the gas-phase ion-pair formation e⁻ + InMe3(NCMe) → InMe3⁻ + MeCN⁺ + e⁻ (NCMe: acetonitrile) was studied in B2GP-PLYP-D3(BJ)//ωB97X-D3(BJ) (remark: not checked against measurements), where its thermodynamic threshold (T = 0 K) equals 12.35 eV.
Within ωB97M-V//ωB97X-D3(BJ), the gas-phase EI fragmentation AsOCl$_3$ + e⁻ → [AsOCl$_2$]⁺ + Cl + 2e⁻ (remark: not checked against measurements) is found to have a thermodynamic threshold (T = 0 K) of 12.43 eV.
the gas-phase dissociative electron attachment e⁻ + GeH3(NEtMe) → GeH3⁻ + NEtMe was studied in CCSD(T)//ωB97X-D3(BJ) (remark: not checked against measurements), where its thermodynamic threshold (T = 0 K) equals 1.45 eV.
the gas-phase dissociative ionization e⁻ + RhCp(CO)(SMe2) → RhCp(SMe2)⁺ + CO + 2 e⁻ was studied in B2GP-PLYP-D3(BJ)//ωB97X-D3(BJ) (remark: not checked against measurements), where its thermodynamic threshold (T = 0 K) equals 8.46 eV.
Within PBE0-D3(BJ)//ωB97X-D3(BJ), the gas-phase dissociative electron attachment e⁻ + MoCpMe → MoMe + Cp⁻ (remark: not checked against measurements) is found to have a thermodynamic threshold (T = 0 K) of 1.41 eV.
the gas-phase ion-pair formation e⁻ + SnMe3(SiCl3) → SnMe2(SiCl3)⁺ + CH3⁻ + e⁻ was studied in r2SCAN-D4//ωB97X-D3(BJ) (remark: not checked against measurements), where its thermodynamic threshold (T = 0 K) equals 9.61 eV.
Within CCSD(T)//ωB97X-D3(BJ), the gas-phase dissociative ionization e⁻ + SiH(NMe2) → SiH + NMe2⁺ + 2 e⁻ (remark: not checked against measurements; a ground state's spin is unsure; the ion is taken intact, though it has a lower isomer) is found to have a thermodynamic threshold (T = 0 K) of 13.06 eV.
Within ωB97M-V//ωB97X-D3(BJ), the capture of a free electron by vapor-phase Mo(CO)3(PH3) with dissociation to Mo(CO)2(PH3)⁻ + CO (remark: not checked against measurements) is found to have a thermodynamic threshold (T = 0 K) of 1.01 eV.